DFT results

Ga4Al3As6Sb (Cm), neutral arsenic antisite on the aluminum site (site 1 of 3), 56-atom cell
functional: HSE06
calculated energy of the lowest unoccupied state relative to the highest occupied state: 0.227 eV
total magnetization of the cell: 0.000 μB
maximum site-projected spin moment: 0.000 μB